[r²SCAN] Rb2NaPuO4 (space group P2/m): magnetic moment = 0.0 μB per atom
[r2SCAN+rVV10 shifted to the HSE06 gap] ZnTe (space group P-3m1): calculated onset above band gap = 0.91 eV, onset of direct absorption at 10 per μm = 2.94 eV, direct absorption at 589 nm = 0.15 per μm, efficiency of an ideal solar cell 0.5 μm thick by direct absorption = 8.3 %
[r²SCAN] VFeIr2 (space group P4/mmm): electrons per atom (filled shells, V 3d) = 3.8, band centre from the Fermi level (filled shells, V 3d) = -2.44 eV, electrons per atom (filled shells, Fe 3d) = 6.6, band centre from the Fermi level (filled shells, Fe 3d) = -3.13 eV, electrons per atom (filled shells, Ir 5d) = 8.0, band centre from the Fermi level (filled shells, Ir 5d) = -3.49 eV
[r2SCAN+rVV10] ordered RbEuSb0.5As0.5 (space group P4mm): electron mass (in the ab plane) = 1.3 m_e, electron mass (along c) = 1.0 m_e